DFT results

- a-InGaZnO4 (cooling rate 3 K/ps), In atom (neighbours O at 2.06, 2.10, 2.11 and 2.13 Å; nearest metal Zn at 3.21 Å; 4.26 Å from the defect) at an O vacancy (charge +1; the missing O was bonded to 1 Ga and 2 Zn; nearest metals Ga at 1.5 Å, Zn at 2.0 Å, Zn at 2.0 Å, Ga at 2.9 Å and Ga at 3.0 Å): r²SCAN (remark: a learned potential made the glass; this form is never the stable one in HSE06) net s spin on the atom (in its PAW sphere) 0.006 electrons, net p spin on the atom (in its PAW sphere) 0.002 electrons, net d spin on the atom (in its PAW sphere) 0.001 electrons